First-principles data

orthorhombic WGe2 (Pnma) was studied in DFT (r2SCAN), where its theoretical Eg^SOC equals 0.00 eV.